DFT results

1. V2GeAs (space group P21/m, monoclinic): DFT-r2SCAN largest atomic magnetic moment 1.69 μ_B, spontaneous magnetization 0.00 T, abs((N_↑ − N_↓)/(N_↑ + N_↓)) at E_F 0.00 %
2. GaCr2TiN2 (space group P63/mmc, hexagonal): DFT-r2SCAN largest atomic magnetic moment 1.99 μ_B, spontaneous magnetization 0.00 T, abs((N_↑ − N_↓)/(N_↑ + N_↓)) at E_F 0.00 %, FM stabilisation energy against the most favourable competing order -26 meV per magnetic atom